Computed values

[DFT-HSE06] In2Te (0001) (P-3m1, no. 164), 22.1 Å film: work function = 3.60 eV
[DFT (LDA)] ordered GeS0.25Se0.75, Ga-for-Ge substitution (site 3 of 4) in a sheet, 1 in 16: work function = 4.58 eV
[SG4] Ca4Rh2Zn3 (C2/m), (100) surface, 14.5 Å film: work function = 2.40 eV
[DFT-r2SCAN] La2Pt2Au (101) (P4/mbm, no. 127), 12.1 Å film: work function = 2.69 eV